Calculated properties

monoclinic BiO$_{2}$ (C2/c, monoclinic), -1.5% biaxial strain parallel to (100)
functional: DFT (r2SCAN)
calculated electronic band gap: 1.6 eV
measured: unstrained BiO2 (monoclinic, C2/c): optical gap 2.0 eV (powder, UV-Vis diffuse reflectance)

orthorhombic IrCuAl$_{2}$ (Cmme, orthorhombic), P = 1.5 GPa
functional: hybrid DFT (HSE06)
calculated electronic band gap: 0.0 eV

cubic KAcCl$_{4}$ (Fd$\bar{3}$m, cubic)
functional: hybrid DFT (HSE06)
calculated electronic band gap: 5.3 eV

triclinic CF$_{5}$NS$_{2}$ (P$\bar{1}$, triclinic), +1% biaxial strain parallel to (100)
functional: r2SCAN0
calculated electronic band gap: 5.7 eV

orthorhombic CSe$_{2}$ (Cmce, orthorhombic)
functional: DD-r2SCANH
calculated electronic band gap: 4.3 eV

hexagonal Ta$_{2}$SiC (P6$_{3}$/mmc, hexagonal)
functional: DFT (r2SCAN)
calculated electronic band gap: 0.0 eV

tetragonal Mg$_{2}$GeO$_{4}$ (I$\bar{4}$2d, tetragonal), (001) plane strained biaxially by +3%, remaining dimensions unchanged
functional: TASK
calculated electronic band gap: 5.4 eV
measured: Mg2GeO4 (spinel, Fd-3m): optical gap 5.1 eV (film, spectroscopic ellipsometry)

tetragonal CoAu$_{2}$Ni$_{2}$ (I4mm, tetragonal)
functional: DFT (r2SCAN)
calculated electronic band gap: 0.0 eV

Hg3TeSe2 (Cmc21), -3% uniaxial strain along [001], other dimensions held
functional: Hartree-Fock
calculated electronic band gap: 5.8 eV

ScMo2B6 (P6/mmm)
functional: HSE12
calculated electronic band gap: 0.0 eV

monoclinic Sc$_{2}$Au$_{2}$Zn$_{3}$ (C2/m, monoclinic), (100) plane strained biaxially by +2.4%, remaining dimensions unchanged
functional: GAM
calculated electronic band gap: 0.0 eV

tetragonal TaTi (P4/nmm, tetragonal), -1.5% biaxial strain parallel to (100)
functional: DFT (r2SCAN)
calculated electronic band gap: 0.0 eV

cubic LiBaCoH$_{6}$ (F$\bar{4}$3m, cubic)
functional: M05
calculated electronic band gap: 4.8 eV

Y2SeO6 (I-42m), -2% biaxial strain in the (110) plane
functional: TPSSh
calculated electronic band gap: 4.9 eV

tetragonal Ti$_{3}$Co$_{2}$Cu$_{2}$ (I4/mmm, tetragonal), P = 3 GPa
functional: AM05
calculated electronic band gap: 0.0 eV

Mg4LaAl3 (P4/mmm), -2% biaxial strain in the (100) plane
functional: hybrid DFT (HSE06)
calculated electronic band gap: 0.0 eV

BAl3P4 (Amm2)
functional: RS-DDH
calculated electronic band gap: 1.6 eV

monoclinic MgCd$_{2}$Te$_{3}$ (C2, monoclinic)
functional: DFT (r2SCAN)
calculated electronic band gap: 1.2 eV

AuTlCl4 (C2/m), on the lattice of AuTlBr4
functional: PBE0
calculated electronic band gap: 3.6 eV

orthorhombic Ni$_{5}$In$_{3}$ (Cmmm, orthorhombic), +1.6% biaxial strain parallel to (010)
functional: hybrid DFT (HSE06)
calculated electronic band gap: 0.0 eV

tetragonal Ca$_{2}$MgNi$_{4}$Al$_{3}$ (P$\bar{4}$m2, tetragonal), [001] axis strained uniaxially by -0.8%
functional: SCAN
calculated electronic band gap: 0.0 eV

tetragonal S (I4/mmm, tetragonal), P = 2 GPa
functional: HISS
calculated electronic band gap: 0.0 eV
measured: S (Fddd) at ambient pressure: band gap 2.65 eV (direct)

trigonal Tl$_{2}$MnF$_{6}$ (P$\bar{3}$m1, trigonal)
functional: hybrid DFT (HSE06)
calculated electronic band gap: 3.5 eV

orthorhombic ZrSPo (Pnma, orthorhombic), [100] axis strained uniaxially by +3%
functional: r2SCAN+D3(BJ)
calculated electronic band gap: 0.0 eV